compound & space group & system & functional & remark & result \\
\hline
VRh$_3$ & Pm$\bar{3}$m, no. 221 & - & RPBE + Boltzmann transport with electron-phonon scattering & the same calculation in r2SCAN missed its lab check on Hall coefficients for a constant mean free path & ordinary weak-field Hall coefficient at 295 K (negative if electron-like) 3.64 ×10⁻¹⁰ m³/C; phonon-limited Hall mobility at 295 K 30 cm²/(V s) \\
tetragonal MoB & - & at the r2SCAN equilibrium geometry & r2SCAN + spin-orbit coupling + Boltzmann transport with a constant relaxation time & the same calculation in r2SCAN missed its lab check on Hall coefficients for a constant mean free path & ordinary weak-field Hall coefficient at 295 K (negative if electron-like) (field along a) -1.23 ×10⁻¹⁰ m³/C; ordinary weak-field Hall coefficient at 295 K (negative if electron-like) (field along c) -0.338 ×10⁻¹⁰ m³/C; ordinary weak-field Hall coefficient at 295 K (negative if electron-like) (averaged over directions) -0.935 ×10⁻¹⁰ m³/C \\
AgMo$_6$Se$_8$ & R$\bar{3}$, no. 148 & at the r2SCAN equilibrium geometry & PBEsol + Boltzmann transport with a constant relaxation time & the same calculation in r2SCAN missed its lab check on Hall coefficients for a constant mean free path & ordinary weak-field Hall coefficient at 295 K (negative if electron-like) (field along a) -5.80 ×10⁻¹⁰ m³/C; ordinary weak-field Hall coefficient at 295 K (negative if electron-like) (field along c) -10.4 ×10⁻¹⁰ m³/C; ordinary weak-field Hall coefficient at 295 K (negative if electron-like) (averaged over directions) -7.35 ×10⁻¹⁰ m³/C \\
Ca$_2$N & R$\bar{3}$m, no. 166 & - & PBEsol + Boltzmann transport with electron-phonon scattering & the same calculation in r2SCAN missed its lab check on Hall coefficients for a constant mean free path; without dispersion, so weakly bound layers or chains may lie too far apart; so anisotropic that a polycrystal's value can lie far from the mean & ordinary weak-field Hall coefficient at 295 K (negative if electron-like) (field along a) -9.93 ×10⁻¹⁰ m³/C; ordinary weak-field Hall coefficient at 295 K (negative if electron-like) (field along c) -4.60 ×10⁻¹⁰ m³/C; ordinary weak-field Hall coefficient at 295 K (negative if electron-like) (averaged over directions) -8.15 ×10⁻¹⁰ m³/C; phonon-limited Hall mobility at 295 K (from the means over directions) 75 cm²/(V s) \\
CrGa$_4$ & Im$\bar{3}$m, no. 229 & at the r2SCAN equilibrium geometry & LAK + Boltzmann transport with a constant mean free path & the same calculation in r2SCAN missed its lab check; the mean Hall coefficient's sign depends on the scattering that is assumed; may not be converged & ordinary weak-field Hall coefficient at 295 K (negative if electron-like) 57.5 ×10⁻¹⁰ m³/C \\
Lu$_3$Ir$_2$Ge$_3$ & Cmcm, no. 63 & crystal structure from r²SCAN, cell edges a, b, c in order of increasing length & HSE06 + Boltzmann transport with a constant mean free path & the same calculation in r2SCAN missed its lab check; the mean Hall coefficient's sign depends on the scattering that is assumed; so anisotropic that a polycrystal's value can lie far from the mean & ordinary weak-field Hall coefficient at 295 K (negative if electron-like) (field along a) -8.58 ×10⁻¹⁰ m³/C; ordinary weak-field Hall coefficient at 295 K (negative if electron-like) (field along b) 0.629 ×10⁻¹⁰ m³/C; ordinary weak-field Hall coefficient at 295 K (negative if electron-like) (field along c) 3.06 ×10⁻¹⁰ m³/C; ordinary weak-field Hall coefficient at 295 K (negative if electron-like) (averaged over directions) -1.63 ×10⁻¹⁰ m³/C \\
YIrSi & Pnma & r2SCAN structure, axes b < a < c & r2SCAN + Boltzmann transport with a constant mean free path & this method missed its lab check; the mean Hall coefficient's sign depends on the scattering that is assumed; the bands' parts of the mean Hall coefficient nearly cancel, so unequal scattering could change even its sign & ordinary weak-field Hall coefficient at 295 K (negative if electron-like) (field along a) 2.89 ×10⁻¹⁰ m³/C; ordinary weak-field Hall coefficient at 295 K (negative if electron-like) (field along b) 1.13 ×10⁻¹⁰ m³/C; ordinary weak-field Hall coefficient at 295 K (negative if electron-like) (field along c) -7.17 ×10⁻¹⁰ m³/C; ordinary weak-field Hall coefficient at 295 K (negative if electron-like) (averaged over directions) -1.05 ×10⁻¹⁰ m³/C \\
LaNi4B & P6/mmm & r2SCAN structure & r2SCAN + spin-orbit coupling + Boltzmann transport with a constant mean free path & the same calculation in r2SCAN missed its lab check; so anisotropic that a polycrystal's value can lie far from the mean & ordinary weak-field Hall coefficient at 295 K (negative if electron-like) (field along a) 1.71 ×10⁻¹⁰ m³/C; ordinary weak-field Hall coefficient at 295 K (negative if electron-like) (field along c) 5.03 ×10⁻¹⁰ m³/C; ordinary weak-field Hall coefficient at 295 K (negative if electron-like) (averaged over directions) 2.82 ×10⁻¹⁰ m³/C \\